DFT results

With r2SCAN+rVV10, we obtain for RbPb2F5 [I4/mcm] a total magnetic moment per atom of 0.00 μB/atom.

With r2SCAN, we obtain for VMnFeAl [F-43m] a volume per atom of 13.3 Å^3/atom.